First-principles data

We ran r2SCAN meta-GGA on Sr2Bi2O2S3 (C2/m) and found that its E_hull is 0.0 meV atom⁻¹, its cohesive energy (E_coh) is 4.24 eV per atom, its density is 5.82 g/cc and its spin-orbit-corrected formation energy per atom is -1.637 eV per atom.